With r²SCAN+rVV10, we obtain for a free-standing (011) slab of polar orthorhombic (Pca21) HfO2 with 8 cation layers (polar axis c, with 1 H2O taken up on each face and 1 × (H⁺ taken off on the positive face and H⁺ added on the negative face) per 37 Å² cell) (remark: not checked against measurements; the bare film is only metastable) an energy change from the bare film (per cell, taking up H2O, negative if favorable) of -4.929 eV. Calculations on a free-standing (001) film of 6 cation layers cut from polar orthorhombic (Pca21) Hf0.5Zr0.5O2 (polar axis c, Hf and Zr in alternate planes, with 1 × (O added as a peroxide) on each face per 26 Å² cell, faces named by its polarization as cut) with LDA on r²SCAN+rVV10 geometries (remark: not checked against measurements; the film left that phase as it relaxed, and what it became depends on the search; rough, as the bare film leaves this phase) yield an energy change from the bare film (per O added as a peroxide, taking up O2, negative if favorable) of -0.304 eV. With one-shot HSE06 on r²SCAN+rVV10 orbitals and geometries, we obtain for a free-standing (001) slab of polar orthorhombic (Pca21) ZrO2 with 6 cation layers (polar axis c, with 1 × (F⁻ added on the positive face and O replaced by F on the negative face) per 27 Å² cell) (remark: not checked against measurements; rough, as the bare film leaves this phase) an energy change from the bare film (per pair of charges put on the faces, taking up HF and giving off H2O, negative if favorable) of -1.104 eV. With PBEsol on r²SCAN+rVV10 geometries, we obtain for an unsupported (0001) nanosheet of 6 cation layers taken from the wurtzite polymorph of AlN (P6_3mc) (2×2 cell, with 1 × (Cl⁻ added on the positive face and H⁺ added on the negative face) per 33 Å² cell, faces named by its polarization as cut) (remark: not checked against measurements; the film left that phase as it relaxed, and what it became depends on the search; the bare film is only metastable) an energy change from the bare film (per pair of charges put on the faces, taking up HCl, negative if favorable) of -8.314 eV.